Calculated properties

| compound | symmetry | case | experiment | theory | remark | electron effective mass [m_e] |
|---|---|---|---|---|---|---|
| HfZrSn$_2$S$_8$ | I$\bar{4}$m2 | - | - | DFT (PBEsol) | - | 0.15 |
| ordered CdS$_{0.2}$Se$_{0.8}$ | Cm | - | - | r2SCAN meta-GGA | - | 0.10 |
| Y$_2$ScN$_3$ | Immm | - | - | HISS | doubtful | 0.27 |
| Sr$_4$Si$_3$GeF$_4$ | Pm | - | - | DFT-LDA | - | 0.28 |
| Sb2Ge2O7 | C2/m | - | - | DFT (PBEsol) | - | 0.43 |
| SbTeBr | P3m1 | 2D sheet, layer number N = 1 | - | HSE06+D3(BJ) | - | 0.16 |
| BeZnGe$_2$As$_4$ | I$\bar{4}$2m | - | - | HSE06 hybrid DFT | - | 0.13 |
| indium sesquioxide | C2/m | - | In2O3 (Ia-3): electron mass 0.3 m_e (density-of-states) | DFT (PBEsol) | - | 0.12 |